Computed values

HSE06 run on pyrite-type SnO2 (Pa-3), Ni substituting for Sn, 1 in 16 (remark: doubtful: it includes the strain energy of another functional's geometry) finished: substitution energy = 4.28 eV
r2SCAN run on AgAu6Sr2Zn (C2/m, no. 12), neutral interstitial H (H_i), calculated in a cell of 30 atoms finished: largest shift of a host atom = 0.399 Å
r2SCAN+D3(BJ) run on Nb2PtS8Ti (P3m1, no. 156), neutral antisite Pt on the S sublattice (Pt_S) (site 5 of 8), vs. pure elements, 36 atoms/cell finished: defect formation energy = 2.38 eV
r2SCAN+rVV10 run on Br6CsPbTl (P312, no. 149) finished: mean electron mass = 1.35 electron masses
HSE06 run on As2Hf4PSb (P-6m2, no. 187), (11-20) facet, 9.4 Å slab finished: density of states within about 0.2 eV of the Fermi level = 0.428 states/eV per atom
SCAN+rVV10 run on As2Ti6Zn (P-62m, no. 189), (10-10) facet, 5.9 Å slab (remark: doubtful: it includes the strain energy of another functional's geometry) finished: surface energy = 2.25 J/m²
r2SCAN run on AcSe2Tl (R-3m, no. 166), (11-20) facet, 11.3 Å slab finished: electron affinity = 2.49 eV
r2SCAN+D3(BJ)-ATM run on Se3TeW2 (P2/m, no. 10), two-dimensional structure, 2-layer stack finished: electron affinity = 3.44 eV